First-principles data

At the LAK on r2SCAN geometries level, a Zn atom (bonded to 4 O; 3.98 Å from the defect) at an O vacancy (charge 0; the missing O was bonded to 2 In and 1 Ga; nearest metals In at 1.9 Å, In at 2.0 Å, Ga at 2.9 Å, Zn at 3.9 Å and Zn at 4.0 Å) in amorphous InGaZnO4 of low density (5.53 g/cm³) (remark: such values missed their lab check; a learned potential made the glass; the sign means little, as η is near 1) shows a C_Q(⁶⁷Zn) of 23.1 MHz.

According to transition-state theory on rev-vdW-DF2//r2SCAN+rVV10, Mo(C6H6)2 adsorbed on a full inhibitor layer of acetic acid (bound by AcOH + OH* → C2H3O2* + H2O; 3.4 per nm²) on OH-terminated amorphous SiO₂ (4.1 OH nm⁻²) (1.45 nm² surface unit cell) (remark: not checked against measurements; a structure isn't fully relaxed; one patch of a glass that a learned potential made; the slab has a lower form; with estimated vibrations) has an Arrhenius activation energy of molecular desorption at 250 °C of 0.51 eV, a lg(k_des/s⁻¹), molecular desorption, T = 150 °C of 10.3, a lg(k_des/s⁻¹), molecular desorption, T = 250 °C of 11.5 and a lg(k_des/s⁻¹), molecular desorption, T = 350 °C of 12.3.